Computed values

When a surface Al atom (bonded to 9 Al, and to Sn of the adsorbate; 0.1 Å above the adsorbate-free surface's top heavy atom) beside intact adsorbed Sn(NMe2)4 on bare Al(111) slab (adsorbate coverage of 0.91 per nm²) is calculated with PBEsol ΔSCF on r²SCAN+rVV10 geometries (remark: its lab check passed, but had no case like this; partly dissociated, with a bond stretched by over 18%; at best metastable, as a reacted form is lower), the Al 2p3/2 binding energy (referenced to the Fermi level, calibrated to one measured line) is 72.64 eV and the Al 2p3/2 chemical shift referenced to the substrate's own Al 2p3/2 line is 0.00 eV.
When a surface Al atom (bonded to 6 O; 1.7 Å below the adsorbate-free surface's top heavy atom) beside reacted HBr (split into Br (on Al) and H (on O)) on hydroxylated α-Al2O3(1-102), with 4.1 terminal OH and 4.1 bridging OH per nm² (coverage 0.82 per nm²) is calculated with PBEsol ΔSCF on r²SCAN+rVV10 geometries (remark: its lab check passed, but had no case like this; its calibration, in a metal, may not carry over; other products may be lower), the Al 2p3/2 core ionization energy (relative to the vacuum level of the surface with no adsorbate, calibrated using one experimental peak) is 78.96 eV.
When an Al atom (in C4H10AlO; bonded to O and C, and to 2 O of the surface) of the adsorbed product of the step O-H* + AlMe2(OiPr) → O-AlMe(OiPr)* + CH4 on HfO₂(1̄11) (monoclinic, hydroxylated, 2.3 terminal OH + 2.3 bridging OH + 2.3 H₂O per nm²) (adsorbate coverage of 0.76 per nm²) is calculated with PBEsol ΔSCF on r²SCAN+rVV10 geometries (remark: its lab check passed, but had no case like this; its calibration, in a metal, may not carry over; the product may have lower forms), the Al 2p3/2 core ionization energy (relative to the vacuum level of the surface with no adsorbate, calibrated using one experimental peak) is 78.66 eV.
When a surface Al atom (bonded to 3 N, and to Cl of the adsorbate; 1.9 Å below the adsorbate-free surface's top heavy atom) beside reacted SiH2Cl2 (split into ClH2Si (on Al and F) and Cl (on Al)) on AlN(0001) with 75% F coverage relative to the top-layer Al sites (adsorbate coverage of 1.00 per nm²) is calculated with PBEsol ΔSCF on r²SCAN+rVV10 geometries (remark: its lab check passed, but had no case like this; the slab has an unscreened polarization field; the slab's own field lowers the top's lines by roughly 0.55 eV against the substrate's; its calibration, in a metal, may not carry over; other products may be lower), the Al 2p3/2 core ionization energy (relative to the vacuum level of the surface with no adsorbate, calibrated using one experimental peak) is 80.34 eV.